First-principles data

formula, space group, system, functional, remark, result, lab value
orthorhombic Ca₂ZrTiO₆, "Pmm2, no. 25", -, DFT (PBE), -, calculated minimum direct band gap 3.226 eV, -
tetragonal Th₂SbN₂, "I4/mmm, no. 139", under biaxial strain of -3% in the (001) plane, DFT (LDA), -, N(E) within ~0.2 eV of EF 0.179 states/eV per atom, -
monoclinic Pt₃NiGeSi₃, "Pm, no. 6", -2% uniaxial deformation along [100], RPBE, -, N(E) within ~0.2 eV of EF 0.285 states/eV per atom, -
tetragonal HgCdSeTe, "P4/mmm, no. 123", -, DFT (r2SCAN), doubtful: it includes the strain energy of another functional's geometry, formation energy per atom -0.27 eV per atom, -
orthorhombic Au₆SnGe, "Pmm2, no. 25", -, DFT (PBE), -, average volume per atom 19.1 Å^3/atom, -
cubic CdPt₇, "Fm3̄m, no. 225", -, WC, doubtful, N(E) within ~0.2 eV of EF 1.106 states/eV per atom, -
19H-SiC, "P3m1, no. 156", under biaxial strain of +1.5% in the (112̄0) plane, Tersoff (force field), -, strain energy per atom 7.600 meV/atom; ⟨σ∥⟩ (tension positive) 8.099 GPa, -
hexagonal MnSb, -, -, DFT (PBEsol), -, N(E) within ~0.2 eV of EF 0.625 states/eV per atom; average Fermi velocity 4.040 10⁵ m/s; spin polarisation near the Fermi level -8.86 %; largest on-site spin moment 3.117 μB, "ordered moment = 3.3 μB (powder, for Mn, 293 K, form factor extrapolated to H = 0, neutron diffraction)"